Formula & Symmetry & Case & Functional & Remark & Result \\
\hline
gas-phase ion-pair formation e⁻ + AlMe2(SiMe3) → AlMe2⁺ + SiMe3⁻ + e⁻ & - & - & CCSD(T)//ωB97X-D3(BJ) & not checked against measurements & thermodynamic threshold (T = 0 K) 8.25 eV \\
P21/c monoclinic phase of Hf0.5Zr0.5O2 with Be dopants at 3.12% of cation sites and charge-neutralizing O vacancies at 1.56% of sites & - & lattice-matched to the polar phase's (001) plane under 0% biaxial strain, own minimum-energy orientation, cation disorder from a single Zr16Hf15BeO63 SQS & r2SCAN+rVV10 & not checked against measurements & shortest lattice parameter of the pseudocubic cell 5.038 Å; b_pc (a_pc ≤ b_pc ≤ c_pc) 5.244 Å; longest edge of the pseudocubic cell 5.266 Å \\
pristine TiN (100) facet & - & surface Ti atom (bonded to 5 N, and to N of the adsorbate; 0.1 Å below the adsorbate-free surface's top heavy atom; one of 2 alike) beside intact adsorbed SiH(NMe2)3, θ = 0.86 nm⁻² & r2SCAN ΔSCF on r2SCAN+rVV10 geometries & its lab check passed, but had no case like this; its calibration, in a metal, may not carry over & Ti 2p3/2 core-level binding energy (CLBE, Fermi-level reference, aligned to one measured peak) 454.74 eV \\
an isolated pair of neutral Cr and As atoms & - & lowest electronic state found, classical scattering by the repulsive part of the potential, by centre-of-mass energy & scalar-relativistic LDA & not checked against measurements & momentum-transfer cross section at 100 eV 3.69 Å²; momentum-transfer cross section at 300 eV 2.28 Å²; momentum-transfer cross section at 1000 eV 1.16 Å²; momentum-transfer cross section at 3000 eV 0.588 Å² \\
amorphous SiO2 with 4.1 OH per nm² & - & band of the O-H stretch of OH bonded to Si (one mode per cell) at the reacting site after the step O-H* + O-Hf(NEtMe)3* → (O)2Hf(NEtMe)2* + HNEtMe (earlier: Hf(NEtMe)4 binds at O-H and loses NEtMe as HNEtMe), 1.5 nm² cell & PBEsol & not checked against measurements; one small patch, and a learned potential made the glass; the product may have lower forms; rough, from few k-points & infrared band strength per cell, summed over the two in-plane axes 340 km/mol \\
gas-phase dissociative ionization e⁻ + SbMe → Sb + CH3⁺ + 2 e⁻ & - & - & CCSD(T)//ωB97X-D3(BJ) & not checked against measurements & thermodynamic threshold (T = 0 K) 11.78 eV \\
N dopant at the O site of amorphous Ga-Zn-O with cation ratio Ga:Zn = 5:1 & - & at an O site with original Ga–O bond lengths of 1.87, 1.93 and 1.95 Å & HSE06 (relaxed in HSE06) & a learned potential made the glass; not checked against measurements, and a related check on crystals missed; one site in one model & reaction energy for filling the oxygen vacancy with ½N2 (charge state 0 → -1, Fermi level at the CBM, negative if favorable) -0.88 eV; reaction energy for filling the oxygen vacancy with ½N2 (charge state +2 → -1, Fermi level at the CBM, negative if favorable) -1.70 eV \\
AlH(Me-amd)* → AlH* + Me-amd* on CoAl(110) (Al/Co termination) & - & Me-amd: N,N'-dimethylacetamidinate & harmonic transition-state theory on RPBE//rev-vdW-DF2 & - & log10 of the forward rate coefficient in s⁻¹ at 200 °C -9.4; log10 of the forward rate coefficient in s⁻¹ at 300 °C -5.9; log10 of the forward rate coefficient in s⁻¹ at 400 °C -3.5; common logarithm of the rate constant of the back reaction in s⁻¹ per site, at 300 °C and unit coverages 8.2 \\
IrAl & Pm-3m & substrate-free layer, 0.64 nm thick, parallel to the (110) plane, thickness: 3 atomic layers, adsorbate: O (ordered, top side only), coverage: 7.9 atoms/nm² & PBEsol + non-self-consistent spin-orbit coupling on rescaled r2SCAN geometries & - & density of states at the Fermi energy per conductor atom 0.458 states/(eV atom) \\
clean Si0.75Ge0.25(001)-2×1, strained to the lattice of Si (−1.0%) & - & reaction SiH3CH3(g) → SiH2CH3* + H* (dissociative adsorption) at the two atoms of one dimer (bare Si and bare Si), 2.36 nm² cell & rev-vdW-DF2//r2SCAN+rVV10 & not checked against measurements; one random arrangement of the alloy & E_ads before reaction (negative = bound) -0.58 eV; reaction energy relative to the separated reactants -2.05 eV \\
free-standing HfO2 slab (parent phase: tetragonal P42/nmc, orientation: (101), cation layers: 8) & - & lattice allowed to relax in the film plane, areas evaluated as cut, nothing adsorbed, axes of the 3.6 × 3.6 × 5.2 Å cell & one-shot HSE06 on r2SCAN+rVV10 orbitals and geometries & not checked against measurements; the film left that phase as it relaxed, and what it became depends on the search & surface excess energy per unit area relative to the parent crystal, averaged over both sides 0.565 J/m2; ΔE vs. bulk monoclinic (P21/c) 254.0 meV per cation \\
gaseous CH3C(CH3)NCCH & - & 10 Pa in a N2 background of 100 Pa & unimolecular rate theory on PBE0-D3(BJ) & the same calculation in ωB97M-V missed its lab check on main-group rates; faster routes may be missing & log10 of an upper bound on the total one-step unimolecular decomposition rate in s⁻¹ at 100 °C -31.7; log10 of an upper bound on the total one-step unimolecular decomposition rate in s⁻¹ at 200 °C -21.5; log10 of an upper bound on the total one-step unimolecular decomposition rate in s⁻¹ at 300 °C -14.8; log10 of an upper bound on the total one-step unimolecular decomposition rate in s⁻¹ at 400 °C -10.0; lower-limit temperature for total one-step unimolecular decomposition at 0.01 s⁻¹ 670 °C \\
the gas-phase dissociative electron attachment e⁻ + ZrMeCl → ZrCl + CH3⁻ & - & - & B2GP-PLYP-D3(BJ)//ωB97X-D3(BJ) & not checked against measurements; a ground state's spin is unsure & thermodynamic threshold (T = 0 K) 3.18 eV \\
amorphous-phase InGaZnO4 & - & O atom (bonded to 1 In, 1 Ga and 2 Zn; 3.59 Å from the defect) at an O vacancy (charge +2; the missing O was bonded to 1 In and 3 Zn; nearest metals Zn at 2.0 Å, Zn at 2.1 Å, In at 2.3 Å, Zn at 2.6 Å and In at 3.2 Å) & LAK on r2SCAN geometries & such values missed their lab check; a learned potential made the glass & ¹⁷O quadrupolar coupling constant C_Q -2.73 MHz \\
heavily doped SiGe (F-43m) with 3.12% substitution of Ge by Sb ([Sb] = 7.3×10²⁰ cm⁻³) & - & ordered alloy, periodic dopants in charge state q = 0, undoped lattice parameters from r2SCAN & r²SCAN & not checked against measurements & spin-orbit correction to the Fermi energy measured from the conduction band minimum of the undoped host with rigid bands at the same electron density 0.000 eV \\
adsorbate-free Si(001)-(2×1) & - & reaction H2O(g) → OH* + H* (dissociative adsorption) at the two atoms of one dimer (bare Ge and bare Ge), A = 2.36 nm² per surface cell & transition-state theory on RPBE//r2SCAN+rVV10 & r2SCAN+rVV10 missed its lab check on barriers & log10 of the reaction rate per free site in s⁻¹ from the gas at 1 Torr and 400 °C -2.5; log10 of the reaction rate per free site in s⁻¹ from the gas at 1 Torr and 600 °C -1.4; log10 of the reaction rate per free site in s⁻¹ from the gas at 1 Torr and 800 °C -0.7; log10 of the reaction rate per free site in s⁻¹ from the gas at 1 Torr and 1000 °C -0.1 \\